Calculated properties

| formula | symmetry | case | method | remark | Q with thermal equilibrium vacancies [eV] | E_a for diffusion at constant c_v [eV] |
|---|---|---|---|---|---|---|
| Os | P63/mmc | Pd migration by the vacancy mechanism, on Os's site, paired with a vacancy of Os | RPBE on r2SCAN geometries | the same calculation in r2SCAN missed its lab check on differences between solutes | 5.67 | 2.60 |